Calculated properties

MS-B86bl predicts that intermetallic Ti₂NbSn (Cmcm, orthorhombic) has a theoretical VBM–CBM gap of 0.00 eV.
OFR2 gives zirconium tantalum nickel germanide (Zr₃Ta₃NiGe₂) (P-62m, hexagonal) a theoretical VBM–CBM gap of 0.00 eV.
Measurements on bulk LuVO4 (I41/amd) find a band gap of 3.8 eV (single crystal). HISS predicts that the (001) facet of LuVO₄ (lutetium orthovanadate) (P2/c, monoclinic) (t_film = 10.1 Å) has a theoretical VBM–CBM gap of 4.51 eV.
HISS gives the (110) surface of Ba3MgAg2 (P4/mmm) (8.6 Å film) a theoretical VBM–CBM gap of 0.00 eV.
r²SCAN gives the (11-20) facet of calcium mercury oxide (CaHgO₂) (P6₃/mmc, hexagonal) (t_film = 3.6 Å) a theoretical VBM–CBM gap of 3.31 eV.
LDA gives a (10-11) film of intermetallic Ti₄Mo₃ (~11 Å thick ({433} of the parent cubic lattice), outermost Ti replaced by Hf) a theoretical VBM–CBM gap of 0.00 eV.
B1WC gives PtTeSeS3 (P-1) a theoretical VBM–CBM gap of 0.85 eV.
When Er (P63/mmc) is measured, the band gap is 0 eV (a metal, no gap). HSE predicts that Er (erbium) (P6₃/mmc, hexagonal) has a theoretical VBM–CBM gap of 0.00 eV.
HSE03 gives intermetallic ZrCd₃ (Pm-3m, cubic) a theoretical VBM–CBM gap of 0.00 eV.
HSE gives Y₃Sc₂AlIn₂N₈ (P2/m, monoclinic) a theoretical VBM–CBM gap of 2.21 eV.
HSE12s gives the (010) facet of intermetallic Au₆Ag₅Sn (C2/m, monoclinic) (t_film = 13.1 Å) a theoretical VBM–CBM gap of 0.00 eV.
r2SCAN+D3(BJ) predicts that the (11-20) facet of CsNaPH (P3m1, trigonal) (t_film = 10.2 Å) has a theoretical VBM–CBM gap of 1.19 eV.